Computed values

crystal & space group & system & theory & remark & result \\
\hline
ordered Sc3Ga0.5Al0.5 & P-6m2 & - & r2SCAN & - & electronic density of states near the Fermi level (within about 0.2 eV) 1.530 states/eV per atom \\
BiInAu2Ni & P3m1 & - & r2SCAN+rVV10 & - & electronic density of states near the Fermi level (within about 0.2 eV) 0.496 states/eV per atom \\
SnAl4C2Se & P-6m2 & fixed Sc4SnC2Se cell & r2SCAN & - & electronic density of states near the Fermi level (within about 0.2 eV) 0.195 states/eV per atom \\
Bi2Zn & P-3m1 & [1-100]–[0001] shear strain: +5.4% & OFR2 & doubtful: the cells may differ in a second way, such as a distortion that only some of them made, so their differences needn't come from the stated change & electronic density of states near the Fermi level (within about 0.2 eV) 0.388 states/eV per atom \\
L12 Pd3Ti & Pm-3m & uniaxial [111] strain of -3.6% & HSE12s & - & electronic density of states near the Fermi level (within about 0.2 eV) 0.252 states/eV per atom; ⟨v_F⟩ 5.266 10⁵ m/s \\
NiCo2MoSi5 & Cm & +1% uniaxial deformation along [001], cell otherwise fixed & r2SCAN & - & electronic density of states near the Fermi level (within about 0.2 eV) 0.111 states/eV per atom; strain energy per atom 1.303 meV atom⁻¹; σ (uniaxial, tension positive) 3.198 GPa \\
Fe2Pd5 & Immm & on the lattice of Fe2Co5 & PBEsol & - & electronic density of states near the Fermi level (within about 0.2 eV) 0.849 states/eV per atom; spin polarization around the Fermi energy 16.22 %; largest on-site spin moment 2.566 μB \\
NiPt2CoMo4 & Amm2 & - & TM & - & electronic density of states near the Fermi level (within about 0.2 eV) 1.024 states/eV per atom \\
Hf3S4SeTe & P3m1 & +0.8% (0001) biaxial strain & rev-vdW-DF2 & - & electronic density of states near the Fermi level (within about 0.2 eV) 0.211 states/eV per atom; strain energy per atom 1.315 meV atom⁻¹; mean in-plane stress (negative in compression) 1.136 GPa \\
Cu3AsCl3 & Pm & - & revTPSS & - & electronic density of states near the Fermi level (within about 0.2 eV) 0.111 states/eV per atom \\
CuMoO4 & Cmmm & - & revTPSS & - & electronic density of states near the Fermi level (within about 0.2 eV) 0.149 states/eV per atom; spin polarization around the Fermi energy 30.38 %; largest on-site spin moment 0.540 μB \\
ordered Hf0.8Zr0.2Ag & P4/mmm & - & vdW-DF3-opt1 & doubtful & electronic density of states near the Fermi level (within about 0.2 eV) 0.958 states/eV per atom \\